Compound & Space group & Case & Theory & Result \\
\hline
ScRhNi4 & F-43m & Co substituting for Ni, 1 in 16 & GGA-PBEsol & unit cell dimension a 6.654 Å; ⟨d⟩ from the doped site to its 6 NNs 2.341 Å; relative change in volume per atom 0.163 % \\
InZnLa2 & P4/mmm & - & r²SCAN & unit cell dimension a 3.839 Å; cell length c 7.789 Å \\
Cu3SbSe4 & I-42m & substitutional silver impurity at the antimony site (Ag_Sb), 1 out of 4 & r²SCAN & unit cell dimension a 5.641 Å; cell length c 11.22 Å; ⟨d⟩ from the doped site to its 4 NNs 2.561 Å; relative change in volume per atom -1.441 % \\
AgGeSiP3 & Cm & substitutional iron impurity at the germanium site (Fe_Ge), 25% Fe-doped & GGA-PBEsol & unit cell dimension a 12.59 Å; lattice constant b 3.668 Å; cell length c 5.592 Å; ⟨d⟩ from the doped site to its 4 NNs 2.113 Å; relative change in volume per atom -2.833 % \\
Ga2Au2PdNiPt2 & P4mm & - & r²SCAN & unit cell dimension a 2.892 Å; cell length c 7.092 Å; calculated density 15.24 g/cm³; avg. NN distance r_NN 2.614 Å; average bond length from Pd to its 13 closest atoms 2.770 Å; average bond length from Ni to its 13 closest atoms 2.766 Å \\
Al3V5 & C2/m & substitutional tungsten impurity at the vanadium site (W_V) (next to 4 Al and 8 V), 1 out of 20 & r²SCAN & unit cell dimension a 5.211 Å; lattice constant b 5.211 Å; cell length c 8.640 Å; ⟨d⟩ from the doped site to its 12 NNs 2.737 Å; relative change in volume per atom 0.529 % \\
Ir3Ru & P6_3/mmc & substitutional cobalt impurity at the iridium site (Co_Ir), 1 out of 18 & GGA-PBEsol & unit cell dimension a 5.415 Å; cell length c 4.333 Å; ⟨d⟩ from the doped site to its 12 NNs 2.670 Å; relative change in volume per atom -0.955 % \\
tetragonal strontium molybdate(VI) & - & substitutional sodium impurity at the strontium site (Na_Sr), 1 out of 8 & r²SCAN & unit cell dimension a 5.406 Å; cell length c 11.92 Å; ⟨d⟩ from the doped site to its 8 NNs 2.595 Å; relative change in volume per atom -0.732 % \\
BiCu2La3O8 & P4mm & substitutional cobalt impurity at the copper site (Co_Cu) (site 1 of 2), 1 out of 4 & r²SCAN & unit cell dimension a 3.985 Å; cell length c 12.60 Å; ⟨d⟩ from the doped site to its 4 NNs 1.931 Å; relative change in volume per atom 0.513 % \\
Ga6IrBa & P4/mmm & substitutional potassium impurity at the barium site (K_Ba), 1 out of 4 & r²SCAN & unit cell dimension a 4.388 Å; cell length c 8.286 Å; ⟨d⟩ from the doped site to its 16 NNs 3.448 Å; relative change in volume per atom -0.415 % \\
PtPdGe & P6_3mc & substitutional arsenic impurity at the germanium site (As_Ge), 1 out of 12 & r²SCAN & unit cell dimension a 4.098 Å; cell length c 6.602 Å; ⟨d⟩ from the doped site to its 7 NNs 2.517 Å; relative change in volume per atom 0.148 % \\
tetragonal AGS & - & substitutional gold impurity at the silver site (Au_Ag), 1 out of 8 & r²SCAN & unit cell dimension a 5.737 Å; cell length c 10.43 Å; ⟨d⟩ from the doped site to its 4 NNs 2.525 Å; relative change in volume per atom -0.245 % \\